Crystal & Symmetry & Method & Result \\
\hline
Ag4O5Ru & P2/c, #13 & DFT-r2SCAN & E_form -0.45 eV/atom \\
CrGeRh & P-62m, #189 & DFT-r2SCAN & magnetization M 0.42 Bohr magnetons per atom \\
PdRhSn & Pnma, #62 & r²SCAN+DMFT at 600 K with a fixed double counting, paramagnetic & DMFT gap in the paramagnetic phase 0.0 eV; m*/m_DFT from DMFT 1.11; DMFT Sommerfeld coefficient per mole of formula units 3.9 mJ/(mol K²); highest DMFT-calculated instantaneous local moment along the quantization axis 1.14 μB; DMFT long-time local moment along one axis in the paramagnetic state, maximum over sites 0.07 μB \\
Al4GeO8 & P-4m2, #115 & DFT-HSE06 & theoretical bandgap energy 5.81 eV \\
Cd3Co2LiS13TlZn7 & Cm, #8 & DFT-r2SCAN & V/N 20.8 Å^3/atom \\
Mg2MnO4V & P2/m, #10 & r²SCAN+U & stabilisation energy of spiral magnetic order with respect to the lowest-energy collinear order 6.0 meV per magnetic atom; spin-spiral rotation angle per unit length 457 ° per nm; spin-spiral wavelength λ 8 Å; deviation from collinearity of the nearest mutually rotated spins in the spin spiral 69 deg \\
NiO4Te & P2_1/c, #14 & r²SCAN+U & maximum local magnetic moment 1.71 μB; magnetisation μ0M 0.00 T; energy by which FM order is favored over the best competing order -16 meV per magnetic atom \\
CrH3 & R-3c & r²SCAN+rVV10 & calculated density 2.96 g/cm^3; cohesive energy 2.60 eV/atom \\